compound & symmetry & system & theory & work function [eV] \\
\hline
Ni5 Pt4 & - & (100)-cut slab, ~8 Å thick ({110} of the parent cubic lattice) & r²SCAN & 4.66 \\
Ca1 Ge1 Pt1 (100) surface & Imm2, #44 & 6.5 Å thin film & r2SCAN+rVV10 & 3.75 \\